* Mo(111) with adsorbed AlCl3: r2SCAN+rVV10//rev-vdW-DF2 (remark: the same calculation in rev-vdW-DF2 missed its lab check on binding energies) harmonic free energy of adsorption at 10 Pa (200 °C) -3.06 eV, harmonic free energy of adsorption at 10 Pa (300 °C) -2.81 eV, harmonic free energy of adsorption at 10 Pa (400 °C) -2.56 eV
* reaction LaO(g) → La(g) + O(g): CCSD(T)//ωB97X-D3(BJ) (remark: not checked against measurements; includes a large, rough spin-orbit shift; spin-contaminated; an atom's spin-orbit lowering may be too small) bond dissociation energy at 0 K 7.92 eV
* aqueous conversion of [Ti(C2H4NO2)(OH)3(H2O)] (distorted octahedral, singlet, ligand bound by 1 amine N and 1 carboxyl O) to [Ti(C2H4NO2)(OH)3] (trigonal bipyramidal, singlet, ligand bound by 1 amine N and 1 carboxyl O), balanced by liquid water; ligand, in any protonation state: glycinate: PBE0-D3(BJ)/SMD//B3LYP-D4 with no outer waters (remark: not checked against measurements) standard Gibbs energy change at 25 °C 5.0 kJ/mol
* ordered Ga0.125Al0.875N (Cm), Mo_i center, an ordered alloy: HSE06 (remark: a lower state may be missing; the guest may have taken a host atom's site; less sure for a partly filled d or f shell; an unsure finite-size correction; the host's gap may be too narrow; this method missed its lab check) transition level above valence band (+5/+3) 0.58 eV, transition level below conduction band (+5/+3) 4.65 eV
* zinc- and zirconium-codoped wurtzite AlN, with 12.5% and 12.5% of cation sites occupied, respectively, stress-free, one quasi-random Al36Zn6Zr6N48 cell, single domain: LDA (remark: not checked against measurements) piezoelectric constant e33 2.41 C/m², piezoelectric constant e31 -0.83 C/m², piezoelectric constant e15 -0.34 C/m², piezoelectric constant e31,f of a clamped film -1.99 C/m²
* amorphous In-Ga-Zn oxide (In:Ga:Zn = 1:4:1), O atom (bonded to 1 In and 2 Ga; 3.20 Å from the defect) at an O vacancy (charge 0; the missing O was bonded to 3 Ga; nearest metals Ga at 1.5 Å, Ga at 1.7 Å, Ga at 2.3 Å, Ga at 3.1 Å and Zn at 3.1 Å): HSE06 on r2SCAN geometries (remark: such values missed their lab check; a learned potential made the glass) quadrupole coupling C_Q of ¹⁷O 6.22 MHz
* the gas-phase reaction Ti(C5Me5)H3 → Ti(C5Me5)H2 + H: CCSD(T)//PBE0-D3(BJ) (remark: not checked against measurements; a structure keeps a stray imaginary mode) bond dissociation enthalpy at 298 K 254.4 kJ/mol
* h-ZrRuAs, r2SCAN structure: HSE06 + Boltzmann transport with a constant mean free path (remark: not checked against measurements) transverse orbital magnetoresistance Δρ/ρ (averaged over three axes, with field times mean free path at 100 T nm) 1.6 %, transverse orbital magnetoresistance Δρ/ρ (averaged over three axes, with field times mean free path at 1000 T nm) 33 %, longitudinal orbital magnetoresistance Δρ/ρ (averaged over three axes, with field times mean free path at 100 T nm) 0.80 %, longitudinal orbital magnetoresistance Δρ/ρ (averaged over three axes, with field times mean free path at 1000 T nm) 16 %
* Sb substitutional at the Mo site of freestanding single-layer 2H-MoS2: HSE06 (remark: such values missed their lab check) transition level above valence band (+1/0) 0.24 eV, transition level below conduction band (+1/0) 1.99 eV, transition level relative to the vacuum level (+1/0) -6.14 eV, transition level above valence band (0/-1) 1.08 eV, transition level below conduction band (0/-1) 1.14 eV, transition level relative to the vacuum level (0/-1) -5.30 eV
* Si(001)-(2×1) slab with the remaining surface sites passivated by hydrogen, band of the Si-Cl stretch of Cl bonded to Si (mixed with the motion of the slab's own bonds; one mode per cell) at the reacting site before the step Cl* + H* → HCl(g) (with both atoms from the first of two neighbouring top atoms that aren't dimerised (SiH-Cl and SiH-H); each site atom also has an outer H), 2.4 nm² cell: rev-vdW-DF2 (remark: not checked against measurements) infrared intensity (per cell, field normal to the surface) 23 km/mol
* the reaction CH3CH2CH3* → CH3CH2CH2* + H* on Ir(111): rev-vdW-DF2 C-H distance in the transition state (breaking bond) 1.54 Å, magnitude of the transition state's imaginary frequency (rigid slab) 860 cm-1, net Bader charge on the adsorbate in the transition state 0.09 e, zero-point correction to the forward barrier -0.12 eV
* amorphous In-Ga-Zn oxide (In:Ga:Zn = 1:1:4), Zn atom (neighbours O at 1.92, 1.94 and 2.03 Å; nearest metal Zn at 2.84 Å; 1.9 Å from the defect) at an O vacancy (charge +1; the missing O was bonded to 4 Zn; nearest metals Zn at 1.9 Å, Zn at 2.1 Å, Zn at 2.3 Å, Zn at 3.1 Å and In at 3.5 Å): r2SCAN (remark: not checked against measurements; a learned potential made the glass; the isotropic part lacks core polarization; this form is never the stable one in HSE06) isotropic ⁶⁷Zn hyperfine coupling 166 MHz, principal ⁶⁷Zn hyperfine value (smallest in size) 156 MHz, principal ⁶⁷Zn hyperfine value (middle in size) 161 MHz, principal ⁶⁷Zn hyperfine value (largest in size) 180 MHz
* gas-phase reaction SbH2(NHMe) → SbH + MeNH2: PBE0-D3(BJ) (remark: not checked against measurements; the products need a change of spin) activation enthalpy at 298 K (one step) 170.4 kJ/mol, activation entropy at 298 K and 1 bar (one step) -1 J/(mol K)
* A15 Mo3Sn (Pm-3n): RPBE (remark: not checked against measurements) Fermi surface area summed over both spins 30.2 Å⁻², mean Fermi velocity 5.30 ×10⁵ m/s, density of states at the Fermi level 0.618 states/(eV atom)
* second transition state in the aqueous cleavage of the Si-N bond of Si(NHSiH3)2F-NHSiH3 (a cluster model of silicon nitride) by HF with acetic acid, 3 further explicit waters, etchant at 1 mol/L, its parts already together, associative path; at this point: H transfer: ωB97M-V/SMD//B3LYP-D4 Si-N Wiberg bond order (bond to the leaving group) 0.76, intrinsic atomic orbital charge on the central Si 1.82 e, intrinsic atomic orbital charge on the leaving N -1.18 e
* hydrogen interstitial (H_i) in low-density amorphous InGaZnO4, density 5.53 g/cc, mean over samples: HSE06 (remark: a learned potential made the glass; not checked against measurements; the RPA puts such levels lower in energy) transition level below conduction band (+1/-1, between each charge's most stable site, counting only the hydride at -1) -0.73 eV
* wurtzite AlN with Zn on 16.7% of the cation sites and Zr on 16.7% of the cation sites, (0001) film at +2% biaxial strain, one quasi-random Al32Zn8Zr8N48 cell: r2SCAN+rVV10 volume per cation site 23.18 Å³, c/a ratio 1.511, mean internal parameter u 0.3965, mean in-plane stress (positive if tensile) 6.4 GPa
* amorphous HfO2 with 6.7 OH groups/nm², surface Hf atom (bonded to 6 O, and to N of the adsorbate; 1.4 Å below the adsorbate-free surface's top heavy atom) beside intact adsorbed Zr(NMe2)4, coverage 0.84 per nm²: PBEsol ΔSCF on r2SCAN+rVV10 geometries (remark: its lab check passed, but had no case like this; one small patch, and a learned potential made the glass; its calibration, in a metal, may not carry over; at best metastable, as a reacted form is lower; a bond of the surface opens; less sure for a transition metal in a compound) core-level Hf 4f7/2 binding energy (from the vacuum level of the adsorbate-free surface, calibrated to one measured line) 20.66 eV
* elementary step *NH2 → *NH + *H on the Si/Ti-terminated (131) facet of TiSi2 (C54 structure, a < b < c): RPBE//rev-vdW-DF2 activation barrier from the adsorbed reactant 1.21 eV
* Ta(110) (clean surface), reaction aniline → NHPh* + H* (by N-H scission), 1.23 nm² cell, gas at 10 Pa: transition-state theory on r2SCAN+rVV10 (remark: this method missed its lab check on sticking probabilities; with estimated vibrations) log10 of the net rate per site in s⁻¹, ignoring competing reactions (150 °C) 4.4, log10 of the net rate per site in s⁻¹, ignoring competing reactions (250 °C) 4.4, log10 of the net rate per site in s⁻¹, ignoring competing reactions (350 °C) 4.3, log10 of the net rate per site in s⁻¹, ignoring competing reactions (450 °C) 4.3
* dissociative electron attachment to gas-phase GaBrI yielding Br⁻ and GaI: B2GP-PLYP-D3(BJ)//ωB97X-D3(BJ) (remark: not checked against measurements) thermochemical threshold energy at 0 K -1.56 eV
* amorphous In-Zn oxide (In:Zn = 1:3), O atom (bonded to 2 In and 2 Zn; 3.17 Å from the defect) at an O vacancy holding two H (charge 0; as two H on metals; the missing O was bonded to 1 In and 3 Zn; nearest metals Zn at 2.1 Å, Zn at 2.1 Å, Zn at 2.3 Å, In at 2.3 Å and Zn at 3.2 Å): HSE06 on r2SCAN geometries (remark: such values missed their lab check; a learned potential made the glass) quadrupole coupling C_Q of ¹⁷O 1.83 MHz
* amorphous HfO2 between W(110) electrodes, O atom (bonded to 1 Hf at 2.04 Å and 3 W at 2.09 to 2.16 Å; 1.2 Å outside the electrode's outer plane) in a stack: PBEsol ΔSCF on r2SCAN geometries (remark: atoms' shifts narrowly missed their lab check; one small model of the interface; the stack has a lower, rebuilt form; the oxide's binding energies are probably too high) core-level O 1s binding energy (from the Fermi level, calibrated to one measured line) 531.87 eV
* amorphous Al2O3 on an amorphous In3GaZn2O8 substrate, In atom (bonded to 6 O at 2.11 to 2.31 Å; 1.1 Å into the amorphous In3GaZn2O8 from the interface) in a stack: PBEsol ΔSCF on HSE06 geometries (remark: atoms' shifts narrowly missed their lab check; one small model of the interface) core-level In 3d binding-energy shift (relative to the mean line inside the amorphous In3GaZn2O8) 0.26 eV, initial-state part of the In 3d shift (relative to the mean line inside the amorphous In3GaZn2O8) 0.11 eV, final-state (screening) part of the In 3d shift (relative to the mean line inside the amorphous In3GaZn2O8) 0.15 eV
* amorphous SiO2 with an OH coverage of 4.1 nm⁻², etch step (*O)3Si(OH) + HF(g) + NH3(g) → (*O)3SiF + H2O(g) + NH3(g) (HF replacing OH, with NH3 as the proton's relay), at a site where one Si atom starts bonded to O at 1.60, O at 1.63, O at 1.64, O at 1.64 Å, 1.45 nm² cell: transition-state theory on rev-vdW-DF2//r2SCAN+rVV10 (remark: r2SCAN+rVV10 missed its lab check on barriers; a higher saddle may lie on the way; one patch of a glass that a learned potential made; one site of one small amorphous model; the products lie above the transition state; the surface is metastable, as it has a lower form) log10 of the rate constant of crossing the barrier in s⁻¹ (from the adsorbed state, 25 °C) -4.1, log10 of the rate constant of crossing the barrier in s⁻¹ (from the adsorbed state, 250 °C) 3.0, log10 of the rate constant of crossing the barrier in s⁻¹ (from the adsorbed state, 600 °C) 6.9
* Al-doped monoclinic Hf0.5Zr0.5O2 (P21/c) with Al on 12.5% of cation sites and charge-compensating vacancies on 3.12% of O sites, clamped to the polar phase's (111) plane at 0% biaxial strain, in its own lowest orientation, one quasi-random Hf14Zr14Al4O62 cell: r2SCAN+rVV10 (remark: the monoclinic phase is strongly distorted) density 7.355 g/cm³, effective polar phonon frequency 301 cm-1
* CN-covered Si-terminated ZrSi2(021) (c < a < b setting), 0.92 nm² cell: rev-vdW-DF2 (remark: not checked against measurements) mean formation energy per adsorbate (1.1 per nm², against CH4(g), NH3(g) and H2(g)) 1.86 eV, mean formation energy per adsorbate (3.3 per nm², against CH4(g), NH3(g) and H2(g)) 1.89 eV
* non-crystalline La2O3, reaction La-O + HF → La-F + H-O of one molecule with one La-O bond, at one 2.36 Å bond picked for a low transition state, with the attacked La bonded to 6 O, and the leaving O to 3 La at angles of 106° and 106° to the bond: r2SCAN+rVV10 (remark: this method missed its lab check on reaction energies; a learned potential made the glass; other bonds change too; the search is unsure in glasses with a metal; the molecule falls apart with no barrier; the attacked bond doesn't fully break) free energy of reaction (each gas at 1 bar, 25 °C) -2.15 eV, free energy of reaction (each gas at 1 bar, 400 °C) -1.64 eV, free energy of reaction (each gas at 1 bar, 900 °C) -0.98 eV
* platinum dialuminide (Fm-3m), (331) surface plane, outer planes as cut: Al/Pt/Al/Al at depths of 0.0/0.3/0.7/1.4 Å: RPBE//rev-vdW-DF2 (remark: not checked against measurements) surface energy 1.2 J/m2
* an isolated pair of neutral C and Ta atoms, lowest electronic state found, relative to the separate atoms: scalar-relativistic Hartree-Fock (remark: not checked against measurements) interaction energy (0.2 Å apart) 6990.5 eV, interaction energy (0.25 Å apart) 4249.6 eV, interaction energy (0.3 Å apart) 2769.1 eV, interaction energy (0.35 Å apart) 1871.6 eV, interaction energy (0.4 Å apart) 1295.7 eV, interaction energy (0.45 Å apart) 919.8 eV
* L12 scandium trialuminide (Pm-3m), Ta_Sc center: PBEsol (remark: not checked against measurements) isotropic principal value of the elastic dipole (positive if it expands the crystal) -3.9 eV
* cubic indium(III) oxide, (V_In–Ti_In) defect complex, charge -1, spin 1/2, on the In site with 6 O at a mean 2.18 Å and the In site with 6 O at a mean 2.19 Å, about C1 symmetry, nucleus: In with 6 O at 2.16 to 2.20 Å, 2.2 Å from the atom with the most spin: PBEsol on HSE06 geometries (remark: this charge is never the stable one) quadrupole coupling eQVzz/h of ¹¹⁵In 163 MHz, net spin on the atom (in its Voronoi cell) -0.004 electrons